DFT-LDA gives wurtzite GaN with Sc on 25% of the cation sites ((0001) film at +1% biaxial strain, one quasi-random Ga36Sc12N48 cell) (remark: not checked against measurements) a c-axis longitudinal speed of sound under open-circuit conditions of 7.12 km/s.
HSE06 on r²SCAN geometries predicts that an In atom (bonded to 5 O; to 6 O without the defect; 2.99 Å from the defect) at an O vacancy (charge +2; the missing O was bonded to 1 In, 1 Ga and 2 Zn; nearest metals Zn at 1.8 Å, Zn at 1.8 Å, Ga at 2.7 Å, In at 3.0 Å and Zn at 3.0 Å) in amorphous InGaZnO4 (cooled at 3 K/ps) (remark: such values missed their lab check, which had only other elements; a learned potential made the glass; includes a lasting rearrangement of the glass) has a C_Q(¹¹⁵In) of -298 MHz.
HSE06 ΔSCF on r²SCAN+rVV10 geometries gives a Cl atom (in Cl2Hf; bonded to Hf; one of 2 alike) of the adsorbed product of the step N-H* + N-HfCl3* → (N)2HfCl2* + HCl (earlier: HfCl4 binds at N-H and loses Cl as HCl) on β-Si3N4(0001) surface with 6.0 NH2 and 6.0 NH groups per nm² (coverage 0.67 per nm²) (remark: its lab check passed, but had no case like this; the product may have lower forms) a binding energy E_b of the chlorine 2p3/2 level with respect to the vacuum level of the surface without adsorbates (calibrated to one measured line) of 202.16 eV.
r²SCAN predicts that an O atom (neighbours Ga at 1.88 Å (which has 4 O), Ga at 1.88 Å (3 O), In at 2.13 Å (6 O); 2.85 Å from the defect) at an O vacancy (charge +1; the missing O was bonded to 2 In and 1 Ga; nearest metals Ga at 1.8 Å, In at 2.1 Å, In at 2.7 Å, In at 2.9 Å and In at 3.7 Å) in indium gallium oxide (amorphous, 3 In per 1 Ga) (remark: not checked against measurements; a learned potential made the glass; this form is never the stable one in HSE06) has a ¹⁷O isotropic hfcc of -63.8 MHz, a ¹⁷O hyperfine principal value (smallest in magnitude) of -51.4 MHz, a ¹⁷O hyperfine coupling A_yy (intermediate-magnitude principal value) of -51.5 MHz and a ¹⁷O HFC tensor principal value of greatest magnitude of -88.7 MHz.
rev-vdW-DF2 predicts that HN(CH3)2* decomposition to N(CH3)2* + H* over Mo/N-terminated β-Mo2N(001) (remark: not checked against measurements) has a reaction energy with each species adsorbed separately of -0.06 eV.
HSE06 on r²SCAN geometries predicts that an O atom (bonded to 2 Ga and 1 Zn; 3.00 Å from the defect) at interstitial H (charge -1; as a hydroxyl; nearest metals Ga at 2.5 Å, Ga at 2.5 Å, Zn at 2.6 Å, Zn at 2.7 Å and Ga at 3.1 Å) in gallium zinc oxide (amorphous, 2 Ga per 1 Zn) (remark: such values missed their lab check; a learned potential made the glass; metals trap two of the electrons, and in HSE06 such forms are almost never as stable as charge +1; includes a lasting rearrangement of the glass) has a C_Q(¹⁷O) of 5.08 MHz.
rev-vdW-DF2//r²SCAN+rVV10 gives the reaction nPrCOOH → C4H7O2* + H* (by O-H scission, opening one of the surface's Si-O bonds; nPrCOOH = butanoic acid) on amorphous SiO2 with 4.1 OH per nm² (1.45 nm² cell) (remark: r2SCAN+rVV10 missed its lab check on barriers; one patch of a glass that a learned potential made; the slab has a lower form) an E_a from the adsorbed state of 1.33 eV and an apparent activation energy relative to the separated reactants of 0.08 eV.
scalar-relativistic PBE0 predicts that the Ni–Re pair (neutral atoms, isolated) (lowest electronic state found, head-on collision, by centre-of-mass energy) (remark: not checked against measurements; lacks spin-orbit coupling, which matters here) has a minimum approach distance at an energy of 1 eV of 1.768 Å, a minimum approach distance at an energy of 3 eV of 1.673 Å, a minimum approach distance at an energy of 10 eV of 1.502 Å, a minimum approach distance at an energy of 30 eV of 1.299 Å and a minimum approach distance at an energy of 100 eV of 1.064 Å.
rev-vdW-DF2 predicts that substitutional Ag on one Si site 1.5 Å below the Si-terminated IrSi(011) surface (axes b < a < c) (remark: metastable, as the impurity lies lower away from the site) has an Ag z-coordinate relative to the top atoms of the clean slab (positive towards vacuum) of -1.64 Å, a shift of Ag from its lattice site of 0.34 Å, a d_min(Ag–Si) of 2.63 Å, a d_min(Ag–Ir) of 2.63 Å, an Ag Bader charge of 0.01 e and a maximum host-atom displacement of 0.44 Å.
LDA on PBEsol geometries predicts that a random distribution of interstitial carbon in NiSi (Pnma, No. 62) (6.2 per 100 lattice sites, begun on the site that a DFT search chose) (remark: the interstitials may not be on their most stable site; a cell changed shape, which a film might not allow; not fully relaxed) has a Fermi-level DOS per atom of 0.33 states/(eV atom).
r²SCAN+rVV10 gives P42/nmc-phase Hf0.5Zr0.5O2 whose cation sites are 6.25% Sc and whose O sites are 1.56% vacant, the vacancies compensating the dopant (clamped to the polar phase's (001) plane at -1% biaxial strain, in its own lowest orientation, one quasi-random Hf15Zr15Sc2O63 cell) (remark: not checked against measurements) a direction-averaged optical permittivity of 4.90.
r²SCAN+rVV10 gives an unsupported (-111) nanosheet comprising 3 cationic layers of m-ZrO2 (P21/c) (with 4 × (O replaced by 2 F) on each face per 44 Å² cell) (remark: not checked against measurements) an E_surf (mean of both faces, relative to the crystal and free HF and H2O at 0 K) of -1.17 J/m^2, a relative energy ΔE with the bulk m-phase (P21/c) and isolated HF and H2O at 0 K as reference states of -541.1 meV per cation, a substitution energy per O replaced with 2 F, relative to the clean slab, with HF as reactant and H2O as by-product (negative if exothermic) of -1.753 eV, a magnitude of the vacuum-level offset between the two faces of 0.00 eV and an ionisation energy minus that of the adsorbate-free film (taken from the bulk valence band edge, mean of both sides) of 2.53 eV.
r²SCAN+rVV10 predicts that a free-standing (110) film of 8 cation layers cut from polar orthorhombic (Pca21) HfO2 (polar axis c, with 1 × (O added as a peroxide) on each face per 36 Å² cell) (remark: not checked against measurements) has a deviation of the cation interplanar spacing d_7,8 from its bulk value (planes indexed from the higher-vacuum-level surface) of -15.6 %.
LAK on r²SCAN geometries gives a Ga atom (with a share of the trapped electrons; neighbours O at 1.90, 1.92 and 1.94 Å; nearest metal Ga at 2.55 Å; 2.93 Å from the defect) at interstitial H (charge -1; as a hydroxyl; nearest metals Zn at 2.5 Å, Zn at 2.7 Å, Zn at 2.8 Å, Ga at 2.9 Å and Ga at 3.0 Å) in gallium zinc oxide (amorphous, 1 Ga per 2 Zn) (remark: such values missed their lab check; a learned potential made the glass; it may ionize in a larger cell; metals trap two of the electrons, and in HSE06 such forms are almost never as stable as charge +1) a ⁷¹Ga C_Q of -17.6 MHz and an electric field gradient asymmetry parameter of 0.48.
r²SCAN with spin–orbit coupling + Boltzmann transport predicts that PdAl2 (Fm-3m) (remark: the same calculation in r2SCAN missed its lab check) has an electron-phonon resistivity ρ_e-ph at T = 295 K of 6.38 micro-ohm cm, an electron-phonon resistivity ρ_e-ph at T = 373 K of 8.28 micro-ohm cm and an electron-phonon resistivity ρ_e-ph at T = 673 K of 15.4 micro-ohm cm.
r²SCAN gives single C atom adsorbed on the fcc Ir(111) surface in each periodic cell (102 Å² surface cell) (remark: not checked against measurements) a fraction of reflected electrons with conserved in-plane wavevector of 0.64 and an interband reflection probability of electrons of 0.44.
RPBE//rev-vdW-DF2 predicts that the dissociation of SiH2I* into SiHI* and H* on Si-terminated hexagonal MoSi2(10-11) (remark: the surface itself rearranges; no saddle, as the path falls straight to the products; the top lies below the separated reactants or products) has an energy of the highest point on the proposed path relative to the adsorbed reactant of -0.06 eV.
RPBE on rescaled rev-vdW-DF2 geometries gives C in place of one Ti atom 0.2 Å below the Si/Ti-terminated Ti5Si3(0001) surface (C relaxes off the site) (remark: the same calculation in rev-vdW-DF2 missed its lab check on pure metals) an E_sub (C from CH4(g) − 2 H2(g), Ti to Ti(s)) of 1.97 eV and a segregation energy relative to the equivalent site 5.1 Å below the surface (negative if this site is favored) of -1.72 eV.
scalar-relativistic LDA gives an isolated pair of neutral Sr and Ba atoms (lowest electronic state found, relative to the separate atoms) (remark: not checked against measurements) a V(r = 2.4 Å) of 2.512 eV, a V(r = 2.6 Å) of 1.449 eV, a V(r = 2.8 Å) of 0.895 eV, a V(r = 3 Å) of 0.599 eV, a V(r = 3.25 Å) of 0.454 eV and a V(r = 3.5 Å) of 0.217 eV.
r²SCAN+rVV10 predicts that substoichiometric polar Pca2_1 HfO2 with uncompensated oxygen vacancies occupying 4.69% of the O sublattice (stress-free, Hf32O61 cell, uniform polarization reversal with oxygen crossing the cation planes, through Pbcm) has a transition-state volume per cation of 31.71 Å^3 and a computed band gap (at the transition state) of 1.69 eV.
ωB97M-V/SMD//B3LYP-D4 with 12 explicit outer waters predicts that aqueous [Ru(NH3)2(OH)(H2O)3]⁺ (octahedral, singlet) has a net intrinsic atomic orbital charge of the outer-sphere water molecules of 0.05 e.
B2GP-PLYP-D3(BJ)//ωB97X-D3(BJ) gives electron-impact dissociative attachment of S2F2 gas forming SSF and F⁻ (parent molecule: disulfur difluoride) (remark: not checked against measurements) a thermochemical reaction threshold ΔE(0 K) of -0.32 eV.
r²SCAN+rVV10 gives nitrogen-doped polar orthorhombic HfO2 (space group Pca2_1), N on 3.12% of anion sites, compensating V_O on 1.56% of O sites ((111) film at +2% biaxial strain, Hf32O61N2 cell, single domain, axis 1 the long one and 3 along the polarization as counted from fluorite) a clamped-ion piezoelectric coefficient e33 of 0.57 C/m², an ionic contribution to the piezoelectric coefficient e33 of -1.76 C/m² and a C33 (clamped-ion) of 436 GPa.
optB88-vdW//rev-vdW-DF2 predicts that the reaction Rh(EtCp)(chd)* + O* → Rh(chd)* + cyclo[C(CH2CH3)(O)CHCHCHCH]* on Rh(211) (chd: 1,3-cyclohexadiene) (remark: the same calculation in rev-vdW-DF2 missed its lab check; a much lower path may exist; only an estimate, as no saddle converged) has an E_TS − E_IS, with the reactants adsorbed separately as the initial state of 2.44 eV.
ωB97M-V//ωB97X-D3(BJ) gives the gas-phase dissociative electron attachment e⁻ + MePO3H2 → CH3P(O)OH + OH⁻ (parent molecule: methylphosphonic acid) (remark: not checked against measurements) a thermochemical reaction threshold ΔE(0 K) of 3.42 eV.
HSE06 on r²SCAN+rVV10 geometries predicts that cation-codoped polar orthorhombic HfO2 containing La (6.25% of cation sites) and Mo (3.12% of cation sites) (stress-free, one quasi-random Hf29La2MoO64 cell, lowest unconstrained path found for polarization reversal in 32 formula units) (remark: not checked against measurements) has a polarization switching barrier of 25.1 meV per formula unit.
r²SCAN+rVV10 on rescaled rev-vdW-DF2 geometries predicts that Al in place of one Rh atom 0.8 Å below the Si-terminated MnP-type RhSi(011) surface (axes b < a < c) (remark: the same calculation in rev-vdW-DF2 missed its lab check on pure metals) has a substitution energy E_sub (Al on the Rh site, elemental solid reference states) of 1.17 eV and a segregation energy relative to the equivalent site 3.3 Å below the surface (negative if this site is favored) of -0.38 eV.
r²SCAN+rVV10 with HSE06 band edges gives Cl_i in ordered In0.75Al0.25As (P-43m, No. 215) (an ordered alloy) (remark: a lower state may be missing; a further charge may be stable) a most positive thermodynamically stable charge state of 1 e and a lowest value of q among the stable charge states of -1 e.
ωB97M-V/C-PCM//B3LYP-D4 gives the aqueous oxidation of the Si-Si bond of Si(SiH3)F2-SiH3 (a cluster model of silicon) by H2O2 with H3O⁺ (3 further explicit waters, etchant at 1 mol/L, its parts already together, multistep oxidation) (remark: this method missed its lab check) a Gibbs free energy of activation ΔG‡ at 25 °C for the greatest climb from the reactants or any previously reached minimum of 105.2 kJ/mol and a log₁₀(k_TST/s⁻¹) per bond (25 °C, [preassociated etchant] = 1 M) of -5.6.
DD-r²SCAN gives Fe_Si in zinc-blende Si0.5Ge0.5 (an ordered alloy, net spin 4 μB at charge 0 and 5 μB at charge -1) (remark: the spin is unsure; from an extrapolated curve; such barriers missed their lab check, and real ones can be far lower) a classical electron trapping barrier from configuration-coordinate potential energy curves, defect charge 0 before capture of 2.17 eV and a classical hole-capture energy barrier from the crossing of the configuration-coordinate curves, initial charge -1 of 0.39 eV.
LAK on r²SCAN geometries gives a Ga atom (neighbours O at 1.84, 1.87, 1.91, 2.05 and 2.08 Å; nearest metal Ga at 2.97 Å; 3.73 Å from the defect) at an O vacancy (charge +1; the missing O was bonded to 3 Ga; nearest metals Ga at 1.7 Å, Ga at 1.7 Å, Ga at 1.8 Å, Ga at 3.7 Å and Ga at 3.7 Å) in Ga2O3 in the amorphous phase (remark: a learned potential made the glass; this form is never the stable one in HSE06) a s-orbital spin population in the atom's PAW sphere of 0.002 electrons, a p component of the local spin magnetization in the PAW sphere of 0.004 electrons and a d-projected spin population within the atomic PAW sphere of 0.003 electrons.
r²SCAN-D4//ωB97X-D3(BJ) predicts that the gas-phase dissociation TeMe → Te + CH3 (remark: not checked against measurements) has a bond cleavage energy at 0 K of 2.14 eV.